{"formula": "triclinic In4Ga4As3Sb5", "sg": "P1", "xc": "HISS", "remark": "doubtful", "calculated widest DOS gap near the Fermi level E_F [eV]": 0.467, "calculated E_LUMO − E_HOMO [eV]": 0.467}
{"formula": "Cd2Zn2S3Se", "sg": "Fmm2", "case": "neutral S interstitial, 32-atom cell", "xc": "HSE", "calculated widest DOS gap near the Fermi level E_F [eV]": 2.056, "calculated E_LUMO − E_HOMO [eV]": 2.056}
{"formula": "orthorhombic LiCN", "sg": "Pnma", "xc": "GGA-PBEsol", "calculated widest DOS gap near the Fermi level E_F [eV]": 5.604, "calculated E_LUMO − E_HOMO [eV]": 5.604}
{"formula": "monoclinic Ba2WO3F4", "sg": "Cc", "case": "chlorine substituting for fluorine (ClF) (site 3 of 4), 1 out of 16", "xc": "HSE", "calculated widest DOS gap near the Fermi level E_F [eV]": 4.726, "calculated E_LUMO − E_HOMO [eV]": 4.726}